First-principles data

O-site F dopant in a-InGaZnO4 (3 K/ps quench), O site originally coordinated by three Ga atoms at 1.89, 1.89 and 1.92 Å by DD-PBE0 (remark: a learned potential made the glass; not checked against measurements; one site in one model; includes a lasting rearrangement of the glass) → O-vacancy filling reaction energy vs. ½F2 (q_empty = 0, q_filled = +1, EF at CBM, favorable below zero) -4.33 eV, O-vacancy filling reaction energy vs. ½F2 (q_empty = +2, q_filled = +1, EF at CBM, favorable below zero) -3.53 eV